TiMnRhPt in F-43m / DFT-r2SCAN / avg. Bader charge (Ti): 1.58 e / avg. Bader charge (Mn): 0.85 e / avg. Bader charge (Rh): -0.91 e / avg. Bader charge (Pt): -1.52 e